First-principles data

With DFT-r2SCAN, we obtain for HfTi2Se6 (space group No. 12) (remark: doubtful: the gap is so narrow that the bands may be crossed or inverted) a calculated Eg (direct) of 0.258 eV. With DFT (LDA), we obtain for In2O3 (space group No. 12) a calculated Eg (direct) of 0.756 eV. In the lab, In2O3 (Ia-3) shows a band gap of 2.7 eV. Calculations on Ca3SeO6 (space group No. 148) with DFT-HSE06 yield a calculated Eg (direct) of 5.330 eV and a hole effective mass (harmonic mean over directions) of 2.259 m_0. Calculations on Cu2N2C2SO (space group No. 6) with HSE06+D3(BJ) yield a calculated Eg (direct) of 3.478 eV and a hole effective mass (harmonic mean over directions) of 0.975 m_0.